DFT-HSE06 gives a Si vacancy with added 2 H near the interface of SiO2 on Si(001) (model 3) (3.4 angstroms inside the silicon from interface 1) (remark: one site in one model; a metastable level; includes a wider rearrangement of the stack; this method missed its lab check) a trap energy ET − EV for the +2/+1 transition, referenced to the Si valence band of 0.04 eV.